Computed values

* As₄S₄ (arsenic monosulfide) in C2/c: r2SCAN+D4 energy of a vacancy of S in a face 0.90 eV
* Ag₄HgGe₂S₇ in Cc: r2SCAN+rVV10 energy of a vacancy of S in a face 0.68 eV
* BaLu₂Hf₄S₁₂ in C2/m, element: S: r2SCAN+rVV10 energy of a vacancy of S in a face 4.54 eV
* 1T-ZrS2 in P-3m1, element: S: r2SCAN+D4 energy of a vacancy of S in a face 3.60 eV